First-principles data

Compound	Symmetry	System	Theory	Result
ordered Sc₀.₅Al₀.₅N	P4/mmm	+2% biaxial (001) strain at constant perpendicular cell length	PBE	theoretical smallest direct gap 0.805 eV
CdFSbSr	P4/nmm	-	LDA	mean electron mass 0.19 electron masses